We ran PBE0-D3(BJ) on the gas-phase reaction WOCl4(NH2Me) → WOCl4 + MeNH2 (remark: this method missed its lab check) and found that its bond dissociation enthalpy at 298 K is 100.8 kJ/mol and its reaction entropy at 298 K and 1 bar is 157 J/(mol K). We ran PBE0-D3(BJ) on the gas-phase reaction SiF3(dmae) → SiF3 + dmae (dmae: 2-dimethylaminoethoxo) (remark: not checked against measurements) and found that its bond dissociation enthalpy at 298 K is 507.1 kJ/mol and its reaction entropy at 298 K and 1 bar is 217 J/(mol K). When the gas-phase reaction Cu(hfac)2(PH3) → Cu(hfac)2 + PH3 (hfac: hexafluoroacetylacetonato) is calculated with PBE0-D3(BJ) (remark: this method missed its lab check), the bond dissociation enthalpy at 298 K is 28.0 kJ/mol and the reaction entropy at 298 K and 1 bar is 109 J/(mol K). We ran ωB97M(2)//PBE0-D3(BJ) on the gas-phase reaction Fe(dmamp)2 → Fe(dmamp) + dmamp (dmamp: 1-dimethylamino-2-methyl-2-propoxo) (remark: not checked against measurements; the functionals disagree widely; a ground state's spin is unsure) and found that its bond dissociation enthalpy at 298 K is 469.9 kJ/mol. We ran PBE0-D3(BJ) on the gas-phase reaction WCl5(SMe2) → WCl5 + Me2S (remark: this method missed its lab check; spin-orbit coupling is treated only roughly) and found that its bond dissociation enthalpy at 298 K is 97.4 kJ/mol and its reaction entropy at 298 K and 1 bar is 167 J/(mol K). We ran ωB97M-V//PBE0-D3(BJ) on the gas-phase reaction GaCl2(hfac) → GaCl2 + hfac (hfac: hexafluoroacetylacetonato) (remark: not checked against measurements) and found that its bond dissociation enthalpy at 298 K is 423.3 kJ/mol, its Gibbs energy of reaction at 298 K and 1 bar is 358 kJ/mol, its Gibbs energy of reaction at 500 K and 1 bar is 312 kJ/mol and its Gibbs energy of reaction at 700 K and 1 bar is 267 kJ/mol. We ran PBE0-D3(BJ) on the gas-phase reaction GaF → Ga + F (remark: not checked against measurements) and found that its bond dissociation enthalpy at 298 K is 565.5 kJ/mol and its reaction entropy at 298 K and 1 bar is 100 J/(mol K). We ran r2SCAN-D4//PBE0-D3(BJ) on the gas-phase reaction In(hfac)3 → In(hfac)2 + hfac (hfac: hexafluoroacetylacetonato) (remark: not checked against measurements) and found that its bond dissociation enthalpy at 298 K is 380.1 kJ/mol. When the gas-phase reaction Ir(tfac)3 → Ir(tfac)2 + tfac (tfac: trifluoroacetylacetonato) is calculated with ωB97M-V//PBE0-D3(BJ) (remark: not checked against measurements), the bond dissociation enthalpy at 298 K is 323.7 kJ/mol, the Gibbs energy of reaction at 298 K and 1 bar is 256 kJ/mol, the Gibbs energy of reaction at 500 K and 1 bar is 208 kJ/mol and the Gibbs energy of reaction at 700 K and 1 bar is 160 kJ/mol. We ran PBE0-D3(BJ) on the gas-phase reaction InH3(SMe2) → InH3 + Me2S (remark: this method missed its lab check) and found that its bond dissociation enthalpy at 298 K is 67.8 kJ/mol and its reaction entropy at 298 K and 1 bar is 128 J/(mol K). When the gas-phase reaction GeF4(NMe3) → GeF4 + NMe3 is calculated with r2SCAN-D4//PBE0-D3(BJ) (remark: not checked against measurements), the bond dissociation enthalpy at 298 K is 96.6 kJ/mol. When the gas-phase reaction Zr(NH2)(OMe)3 → Zr(OMe)3 + NH2 is calculated with CCSD(T)//PBE0-D3(BJ) (remark: not checked against measurements), the bond dissociation enthalpy at 298 K is 402.2 kJ/mol. We ran r2SCAN-D4//PBE0-D3(BJ) on the gas-phase reaction SiMe3(NEt2) → SiMe2(NEt2) + Me and found that its bond dissociation enthalpy at 298 K is 346.9 kJ/mol. We ran ωB97M-V//PBE0-D3(BJ) on the gas-phase reaction HfCl3(OPh) → HfCl3 + OPh (remark: not checked against measurements) and found that its bond dissociation enthalpy at 298 K is 435.9 kJ/mol, its Gibbs energy of reaction at 298 K and 1 bar is 388 kJ/mol, its Gibbs energy of reaction at 500 K and 1 bar is 353 kJ/mol and its Gibbs energy of reaction at 700 K and 1 bar is 319 kJ/mol. When the gas-phase reaction AlCl3(PH3) → AlCl3 + PH3 is calculated with CCSD(T)//PBE0-D3(BJ), the bond dissociation enthalpy at 298 K is 73.8 kJ/mol. When the gas-phase reaction Lu(NEtMe)3 → Lu(NEtMe)2 + NEtMe is calculated with ωB97M-V//PBE0-D3(BJ) (remark: not checked against measurements), the bond dissociation enthalpy at 298 K is 355.6 kJ/mol, the Gibbs energy of reaction at 298 K and 1 bar is 291 kJ/mol, the Gibbs energy of reaction at 500 K and 1 bar is 247 kJ/mol and the Gibbs energy of reaction at 700 K and 1 bar is 203 kJ/mol. When the gas-phase reaction ZrCl3Br → ZrCl3 + Br is calculated with ωB97M(2)//PBE0-D3(BJ) (remark: not checked against measurements), the bond dissociation enthalpy at 298 K is 407.8 kJ/mol. We ran CCSD(T)//PBE0-D3(BJ) on the gas-phase reaction Pt(CO)4 → Pt(CO)3 + CO (remark: not checked against measurements) and found that its bond dissociation enthalpy at 298 K is 45.8 kJ/mol. We ran ωB97M(2)//PBE0-D3(BJ) on the gas-phase reaction NbCl5(NHMe2) → NbCl5 + HNMe2 (remark: not checked against measurements) and found that its bond dissociation enthalpy at 298 K is 124.3 kJ/mol. When the gas-phase reaction ZnMe2(SMe2) → ZnMe2 + Me2S is calculated with ωB97M(2)//PBE0-D3(BJ) (remark: not checked against measurements), the bond dissociation enthalpy at 298 K is 22.4 kJ/mol. When the gas-phase reaction Ru(CO)4(PMe3) → Ru(CO)3(PMe3) + CO is calculated with PBE0-D3(BJ) (remark: this method missed its lab check), the bond dissociation enthalpy at 298 K is 157.4 kJ/mol and the reaction entropy at 298 K and 1 bar is 174 J/(mol K). When the gas-phase reaction SbBr2 → SbBr + Br is calculated with ωB97M-V//PBE0-D3(BJ), the bond dissociation enthalpy at 298 K is 251.3 kJ/mol, the Gibbs energy of reaction at 298 K and 1 bar is 220 kJ/mol, the Gibbs energy of reaction at 500 K and 1 bar is 197 kJ/mol and the Gibbs energy of reaction at 700 K and 1 bar is 175 kJ/mol. We ran r2SCAN-D4//PBE0-D3(BJ) on the gas-phase reaction SnCl2(AsH3) → SnCl2 + AsH3 (remark: not checked against measurements) and found that its bond dissociation enthalpy at 298 K is 35.8 kJ/mol. We ran ωB97M(2)//PBE0-D3(BJ) on the gas-phase reaction AlMeCl2(NH2Me) → AlMeCl2 + MeNH2 (remark: this method missed its lab check) and found that its bond dissociation enthalpy at 298 K is 149.2 kJ/mol. When the gas-phase reaction Ti(SiH3)(NMe2)3 → Ti(NMe2)3 + SiH3 is calculated with ωB97M(2)//PBE0-D3(BJ) (remark: not checked against measurements), the bond dissociation enthalpy at 298 K is 255.3 kJ/mol. When the gas-phase reaction Li(NEt2) → Li + NEt2 is calculated with ωB97M(2)//PBE0-D3(BJ) (remark: not checked against measurements), the bond dissociation enthalpy at 298 K is 247.3 kJ/mol. When the gas-phase reaction AlMe(NMe2)2 → Al(NMe2)2 + Me is calculated with r2SCAN-D4//PBE0-D3(BJ) (remark: not checked against measurements), the bond dissociation enthalpy at 298 K is 323.9 kJ/mol. When the gas-phase reaction GaMe → Ga + Me is calculated with PBE0-D3(BJ) (remark: not checked against measurements), the bond dissociation enthalpy at 298 K is 255.9 kJ/mol and the reaction entropy at 298 K and 1 bar is 112 J/(mol K). We ran r2SCAN-D4//PBE0-D3(BJ) on the gas-phase reaction Ta(NEt)(OH)3 → Ta(NEt)(OH)2 + OH (remark: not checked against measurements) and found that its bond dissociation enthalpy at 298 K is 515.1 kJ/mol. When the gas-phase reaction TaF2(OH)3 → TaF(OH)3 + F is calculated with r2SCAN-D4//PBE0-D3(BJ), the bond dissociation enthalpy at 298 K is 597.9 kJ/mol. We ran r2SCAN-D4//PBE0-D3(BJ) on the gas-phase reaction Pd(PF3)4 → Pd(PF3)3 + PF3 (remark: not checked against measurements) and found that its bond dissociation enthalpy at 298 K is 97.1 kJ/mol. When the gas-phase reaction VCl2 → VCl + Cl is calculated with PBE0-D3(BJ), the bond dissociation enthalpy at 298 K is 455.8 kJ/mol and the reaction entropy at 298 K and 1 bar is 127 J/(mol K).